Calculated properties

r²SCAN+rVV10 gives Sr2SnSe4 in Ama2, No. 40 an electric field gradient Vzz at Sn of 3.53 ×10²¹ V/m² and a quadrupole asymmetry parameter for tin of 0.38. DFT-r2SCAN predicts that Fe5NiAl6 in Cmmm, No. 65 has an electric field gradient Vzz at Ni of 2.94 ×10²¹ V/m², a quadrupole asymmetry parameter for nickel of 0.41, a Ni quadrupolar coupling constant CQ (absolute value) of 11.5 MHz and a max. NQR freq. (Ni) of 5.91 MHz.